1. α-Ga2O3:Ta (R-3c) with Ta_Ga on 3.12% of Ga sites, 1.3×10²¹ cm⁻³, periodic array of neutral dopants, at the undoped r2SCAN lattice, site symmetry 1, no spin-orbit coupling: TASK on r2SCAN geometries (remark: not checked against measurements; another form is close in energy, and other methods may prefer it; dopant states pin the Fermi level, so the carrier count is an estimate) ε̄_d(min) − EV of the Ta d level in the conduction band, minority spin 7.10 eV, E_min − E_VBM of the minority-spin Ta d level in the conduction band 6.87 eV, upper edge of the minority-spin tantalum d level in the conduction band above the valence-band maximum 7.46 eV, electron filling of the minority-spin tantalum d level within the conduction band 0.0 %, percentage of the minority-spin Ta d level in the conduction band residing on the Ta atom 62 %
2. oxygen-modified β-Si3N4(10-10) (formerly bare, 2 N substituted by 3 O, 3.0 per nm²), recoil ejection of Si from the surface, kick along the outward normal to the Si atom, which has 1 Si-N and 3 Si-O bonds to the surface and lies 1.04 Å below the highest atom, 1.32 nm² cell at 0 K: r2SCAN+rVV10 on r2SCAN geometries (remark: not checked against measurements) neutral Si removal energy at frozen geometry 18.53 eV
3. clean rutile TiO2 (110) surface, ordered monolayer of the thiol C11H22S (R-SH → RS* + H*, R = undec-10-enyl, H* on a surface anion), 2.61 molecules per nm², 1 per cell: optB88-vdW on rev-vdW-DF2 geometries (remark: not checked against measurements; sensitive to the slab's thickness; protons moved, so the layer isn't quite the equation's product) average reaction energy per adsorbate (uncoated surface and gas as reference, negative = favourable) -2.19 eV
4. IrSi in Pnma, dissolved Sn, rich limits set by the pure elements or spontaneous vacancies, ignoring other compounds: optB86b-vdW on r2SCAN geometries (remark: not checked against measurements) activation energy for interstitial diffusion at equilibrium under Ir-rich conditions, referenced to the most stable site 4.94 eV, activation energy for interstitial diffusion at equilibrium under Si-rich conditions, referenced to the most stable site 4.27 eV